DFT results

Se on S's site next to interstitial H in 2H-MoS2 in P63/mmc (2H polytype, at the measured lattice, charge -1, Cs symmetry) was studied in RPBE, where its bond length H-S (at the defect) equals 1.466 Å.